{"compound": "IrSrSi2Ge", "space_group": "Fmm2", "method": "SCAN", "mean density of states in a window of roughly ±0.4 eV centred on EF [states/eV per atom]": 0.359}